(111)-oriented silicon with 66.7% H and 33.3% Br surface coverage at +0.8% strain by LDA → grafting energy -0.264 eV per site, ionisation potential 5.18 eV, electron affinity 4.76 eV
⅓ Br + ⅓ CH3 + ⅓ H on Si(111) at +3% strain by DFT-PBEsol → grafting energy -0.162 eV per site